Simulation summary

Task: estimate the vdW-DF2 result for Sr2ZnGeN (space group P2_1/m).
Answer: formation energy per atom -0.68 eV/atom

Q: What does N12 give for Tl2TaCl2Br4 (space group C2/m) (remark: doubtful: a missing or small moment may come from starting with too little spin, or none)?
A: The DOS within ~0.2 eV of EF is 1.009 states/eV per atom.

Task: estimate the hybrid DFT (HSE06) result for K3Na2AuO2Te (space group P-4m2).
Answer: theoretical lowest direct bandgap 2.864 eV and harmonic mean of the directional hole effective masses 1.099 m_e

Q: What does rev-vdW-DF2 give for NbSnPtS6 (space group P3m1)?
A: The volume is 20.3 Å^3/atom.

Task: estimate the hybrid DFT (HSE06) result for Si5Ge6C (space group Pm).
Answer: volume 19.6 Å^3/atom

Q: What does DFT-PBEsol give for Ti7In4 (space group R-3m) (+1% uniaxial strain along [0001])?
A: The theoretical VBM–CBM gap is 0.00 eV.

Task: estimate the DFT-PBEsol result for CsAgBr2Cl (space group I4/mmm).
Answer: bulk modulus B0 32 GPa

Q: What does PET-MAD-S 1.6 (machine-learned potential) give for Sn3ZnN2 (space group P6_3/mmc) (remark: without LO-TO splitting)?
A: The maximum zone-center phonon frequency (no LO-TO splitting) is 477 cm^-1.